{"formula": "amorphous InGaZnO4 (cooled at 270 K/ps)", "case": "O atom (bonded to 2 In, 1 Ga and 1 Zn; 3.66 Å from the defect) at interstitial H (charge -1; as a hydroxyl; nearest metals Ga at 2.5 Å, Ga at 2.6 Å, Zn at 2.6 Å, Ga at 2.8 Å and Zn at 2.9 Å)", "xc": "r²SCAN", "remark": "such values missed their lab check; a learned potential made the glass; it may ionize in a larger cell; metals trap two of the electrons, and in HSE06 such forms are almost never as stable as charge +1", "¹⁷O QCC (C_Q) [MHz]": -2.18, "EFG asymmetry parameter η": 0.88}